Calculated properties

TlVCl6 (C2/c), (11-2) surface | r2SCAN+rVV10 | surface energy: 0.23 J/m²
Ca2Hf3O8 (C2/m) | PBE0 | net magnetic moment: 0.00 μB per atom
GeSi7As6 (201) surface (C2/m, no. 12) | DFT-r2SCAN | work function: 5.08 eV
Rb3Au3Zn4 (P21/m), (001) surface | DFT-r2SCAN | surface energy: 0.30 J/m²
zinc blende cadmium telluride, temperature: 300 | Boltzmann equation in PET-MAD, on a structure that the potential relaxed and DFT didn't | mean lattice thermal conductivity at 300 K by the Boltzmann equation in a learned potential: 5.55 W/(m K) | lattice thermal conductivity in its best direction at 300 K by the Boltzmann equation in a learned potential: 5.55 W/(m K) | lattice thermal conductivity in its worst direction at 300 K by the Boltzmann equation in a learned potential: 5.55 W/(m K) | ratio of the best direction's lattice thermal conductivity to the worst's at 300 K by the Boltzmann equation in a learned potential: 1.00 | mean lattice thermal conductivity with one isotope of each element at 300 K by the Boltzmann equation in a learned potential: 5.66 W/(m K) | mean width of the phonons, as a share of their frequency, at 300 K by the Boltzmann equation in a learned potential: 3.17 % [measured: thermal conductivity = 0.06 W/(cm K), or 6 W/(m K) (298 K, approximate value)]
YTcRu (Amm2, no. 38) | DFT-r2SCAN | volume: 18.0 Å³ per atom
LaSn3SiP3S12 (P1, no. 1) | DFT-r2SCAN | bulk modulus: 23 GPa
Ca3NdTbTe2Se3 (R3m, no. 160) | r2SCAN+rVV10, from the optical spectrum | plasma energy of the free electrons: 1.57 eV
Bi3Ir8Sb5Se5S3 (R3, no. 146) | DFT-r2SCAN | density: 11.28 g/cm³ | energy above competing phases: 19 meV/atom | cohesive energy: 4.53 eV/atom
Ba3Cu2Sn2Se8 (Fdd2), temperature: 300 | Boltzmann equation in r2SCAN | mean width of the phonons, as a share of their frequency, in r2SCAN at 300 K: 12.1 %
Si2BP (I-42d, no. 122) | DFT-r2SCAN | volume: 15.2 Å³ per atom
HgAl2Te4 (I-4) | r2SCAN+rVV10 | volume: 32.3 Å³ per atom
AlSiCN (P3m1, no. 156), temperature: 300, grain: 2 | r2SCAN+rVV10 | lattice thermal conductivity in its best direction at 300 K by the Boltzmann equation in r2SCAN: 329.01 W/(m K) | mean lattice thermal conductivity with one isotope of each element at 300 K by the Boltzmann equation in r2SCAN: 304.51 W/(m K) | share of the heat-carrying phonons' scattering that is by four-phonon collisions at 300 K by the Boltzmann equation in r2SCAN: 1.6 % | free path beyond which half of the heat is carried at 300 K by the Boltzmann equation in r2SCAN: 418.2 nm | lattice thermal conductivity along a at 300 K by the Boltzmann equation in r2SCAN: 329.01 W/(m K) | lattice thermal conductivity along b at 300 K by the Boltzmann equation in r2SCAN: 329.01 W/(m K)
TmAsS (Pnma, no. 62) | r2SCAN+rVV10 (remark: 4f levels left out) | calculated band gap: 0.00 eV
LiAlSiS4 (Pnma, no. 62) | DFT-r2SCAN | density: 2.50 g/cm³ | energy above competing phases: 86 meV/atom | cohesive energy: 4.18 eV/atom
Pb2SeS (R-3m, no. 166) | r2SCAN+rVV10 | density: 7.91 g/cm³ | energy above competing phases: 4 meV/atom | cohesive energy: 3.66 eV/atom